formula	case	method	remark	result
amorphous Al2O3 on amorphous InGa3Zn2O8	mean line of the regular In atoms inside the amorphous InGa3Zn2O8 in a stack	HSE06 ΔSCF	one small model of the interface	In 3d binding energy relative to gas-phase InCl3 (solid referenced to the valence band maximum of amorphous InGa3Zn2O8, gas to the vacuum level) -11.11 eV
HfO2 on In2O3 (both amorphous)	mean line of the regular In atoms inside the amorphous In2O3 in a stack	r2SCAN ΔSCF on HSE06 geometries	one small model of the interface	In 3d binding energy relative to gas-phase InCl3 (solid referenced to the valence band maximum of amorphous In2O3, gas to the vacuum level) -10.57 eV
amorphous Al2O3 on bixbyite In2O3(001)	mean line of the regular In atoms inside the bixbyite In2O3 in a stack	HSE06 ΔSCF	one small model of the interface	difference of the In 3d binding energy from that of gaseous InCl3 (the solid's counted from the valence band maximum of bixbyite In2O3, and the gas's from the vacuum level) -11.67 eV
Al2O3 on InGaZn4O7 (both amorphous)	mean line of the regular In atoms inside the amorphous InGaZn4O7 in a stack	r2SCAN ΔSCF on HSE06 geometries	one small model of the interface	In 3d binding energy relative to gas-phase InCl3 (solid referenced to the valence band maximum of amorphous InGaZn4O7, gas to the vacuum level) -10.08 eV